Simulation summary

Formula & Symmetry & Functional & Remark & Energy of mixing from Pt3Se8 and Pt3S8 in the R-3 structure [meV/atom] \\
\hline
Pt3Se2S6 & P1 & r²SCAN & doubtful: the cell and its end members may not have kept one structure & 6.729 \\